r²SCAN predicts that ordered In₀.₂Ga₀.₈P₀.₈Sb₀.₂ (space group #8) (in the InGa₄As₄Sb lattice) has an average nearest-neighbour interatomic distance of 2.467 Å and an average P-site bond length (4 nearest neighbors) of 2.500 Å.

r²SCAN+D3(BJ) gives Hf₂Sn₃Se₁₀ (space group #12) (+1.5% biaxial strain in (001), no Poisson relaxation) an average nearest-neighbour interatomic distance of 2.695 Å, a shortest center-to-vertex distance in the Se coordination polyhedron of 2.677 Å and a largest Se–ligand distance in the first coordination shell of 2.753 Å.

PBEsol gives MnAuSe₄ (space group #10) (up-up-down magnetic order) an average nearest-neighbour interatomic distance of 2.431 Å.

r²SCAN gives SrAu₂GaAl (space group #119) (in the SrPt₂GaAl lattice) an average nearest-neighbour interatomic distance of 2.696 Å and an average Au-site bond length (5 nearest neighbors) of 2.584 Å.

r²SCAN+D3(BJ) predicts that ZrSe2 (space group R3m) (on the lattice of MoSe2) has an average nearest-neighbour interatomic distance of 2.612 Å and an average Zr-site bond length (6 nearest neighbors) of 2.614 Å.

r²SCAN gives Ti₅In (space group #65) (+1.5% uniaxial deformation along [010], cell otherwise fixed) an average nearest-neighbour interatomic distance of 2.880 Å, a shortest center-to-vertex distance in the In coordination polyhedron of 2.921 Å and a largest In–ligand distance in the first coordination shell of 3.019 Å.

PBEsol gives Ag₂CoGeSe₄ (space group #31) (↑↑↓↓ spin order) an average nearest-neighbour interatomic distance of 2.393 Å.

PBEsol predicts that LaAu2Sn (space group R-3m) (on the lattice of UAu2Sn) has an average nearest-neighbour interatomic distance of 2.998 Å and an average La-site bond length (8 nearest neighbors) of 3.007 Å.

HSE06 gives ordered Hf₀.₅Zr₀.₅Si₂C₃ (space group #8) (+2% biaxial strain in (001), no Poisson relaxation) an average nearest-neighbour interatomic distance of 1.952 Å, a shortest center-to-vertex distance in the Hf coordination polyhedron of 2.132 Å and a largest Hf–ligand distance in the first coordination shell of 2.224 Å.

r²SCAN predicts that W₅Ge₃ (space group #140) (+4.5% shear, axes [100] and [001]) has an average nearest-neighbour interatomic distance of 2.562 Å, a shortest center-to-vertex distance in the Ge coordination polyhedron of 2.510 Å and a largest Ge–ligand distance in the first coordination shell of 2.881 Å.

r²SCAN gives NbCu₃Al (space group #63) (+1.5% uniaxial deformation along [001], cell otherwise fixed) an average nearest-neighbour interatomic distance of 2.565 Å, a shortest center-to-vertex distance in the Nb coordination polyhedron of 2.635 Å and a largest Nb–ligand distance in the first coordination shell of 3.245 Å.

r²SCAN gives hafnium silicon selenide (space group #129) (+2% biaxial strain in (100), no Poisson relaxation) an average nearest-neighbour interatomic distance of 2.708 Å, a shortest center-to-vertex distance in the Si coordination polyhedron of 2.575 Å and a largest Si–ligand distance in the first coordination shell of 2.798 Å.